Simulation summary

C vacancy near the interface of SiO2 on the (0001) and (000-1) faces of 4H-SiC, in 4H-SiC, 1.3 Å from Si-face SiO2/4H-SiC(0001) interface 1, site coordinated by 4 Si | DFT-r2SCAN (remark: one site in one model; a metastable level in HSE06; includes a wider rearrangement of the stack; the same calculation in HSE06 missed its lab check) | transition level above valence band of 4H-SiC (0/-1) 2.36 eV